DFT results

MACE-MPA-0 (machine-learned potential) predicts that Hf3ZrSe8 in Pmmm (remark: doubtful: it relaxed to a cell whose proportions differ from the given one's by over 8%) has a volume per atom of 23.1 Å³/atom.